When (Sc, Nb):Hf0.5Zr0.5O2, antipolar orthorhombic Pbca, Sc/(all cations) = 12.5%, Nb/(all cations) = 12.5% (stress-free, one quasi-random Hf12Zr12Sc4Nb4O64 cell) is calculated with r2SCAN (remark: not checked against measurements), the energy above the polar orthorhombic phase (Pca2_1) is -11.0 meV per formula unit.

We ran HSE06 on r²SCAN geometries on an O atom (bonded to 1 In and 4 Zn at 1.96 to 2.44 Å) in amorphous oxide of In and Zn in the atomic ratio 1:3 (defect-free, quenched sample 2) (remark: such values missed their lab check; a learned potential made the glass) and found that its electric quadrupole coupling constant C_Q of the O-17 nucleus is -2.06 MHz.